First-principles data

monoclinic hafnia; r2SCAN+rVV10 (remark: doubtful: it includes the strain energy of another functional's geometry); energy relative to the fluorite phase -73.57 meV per atom
tetragonal zirconium dioxide; RPBE (remark: doubtful: it includes the strain energy of another functional's geometry); energy relative to the fluorite phase -44.22 meV per atom